DFT results

Within DFT (r2SCAN), Sc$_3$CoSn (P6$_3$/mmc) is found to have a volume of 21 Å³/atom.
MnPtCuZn (F-43m) was studied in DFT (r2SCAN), where its volume equals 14 Å³/atom.
Within r2SCAN+rVV10, Fr5O6At (C2/m) is found to have a volume of 25 Å³/atom.
BiIn$_2$TeO$_8$ (Cmmm) was studied in DFT (r2SCAN), where its volume equals 13 Å³/atom.
Ba$_5$Ga$_2$Bi$_5$ (C2/m) was studied in r2SCAN+rVV10, where its volume equals 37 Å³/atom.
Within DFT (r2SCAN), ScMgAu4Zn2 (R-3m) is found to have a volume of 17 Å³/atom.
Within r2SCAN+rVV10, CsInCl$_2$F$_2$ (P4/mmm) is found to have a volume of 25 Å³/atom.
Hf$_3$NbZn$_4$ (P4/mmm) was studied in DFT (r2SCAN), where its volume equals 17 Å³/atom.